DFT results

Formula, Case, Method, Remark, ²H C_Q [MHz], EFG tensor asymmetry
amorphous InGaZnO4 with a low mass density of 5.24 g cm⁻³, "H atom (of a hydroxyl; nearest O at 0.967 and 2.33 Å; its O has Zn at 1.96 Å (which has 4 O), Zn at 2.01 Å (4 O)) at interstitial H (charge -1; as a hydroxyl; nearest metals Zn at 2.4 Å, Zn at 2.4 Å, Ga at 2.7 Å, In at 3.0 Å and Zn at 3.4 Å)", r2SCAN, "such values missed their lab check, which had only other elements; a learned potential made the glass; metals trap two of the electrons, and in HSE06 such forms are almost never as stable as charge +1; includes a lasting rearrangement of the glass", 0.300, 0.03